Simulation summary

Task: estimate the GFN1-xTB (tight binding) result for a two-dimensional crystal of Pt3SeS5 (remark: doubtful: the cell and its end members may not have kept one structure).
Answer: energy of mixing from PtSe2 and PtS2 as such sheets -4.125 meV/atom